Crystal; Symmetry; Case; Method; Remark; Result
Si; -; C_Si–C_i, charge 0, D2d symmetry, local vibrational mode: the 2nd highest of 3, 2-fold degenerate; r²SCAN; the ground state's spin is unsure; harmonic vibrational frequency shift on substituting ¹³C for both ¹²C atoms of the defect -23.6 cm-1
α-quartz SiO2; P3221; vacancy of Si next to interstitial H, charge -3, C1 symmetry, local vibrational mode: the 2nd highest of 3, a bend or wag of H across its bond to O; r²SCAN; "may depend on the cell's size and k-points; may lie within the host's longitudinal optical band"; ¹⁶O → ¹⁸O isotope shift of the harmonic frequency for an O atom 1.05 Å from the defect H atom -2.9 cm-1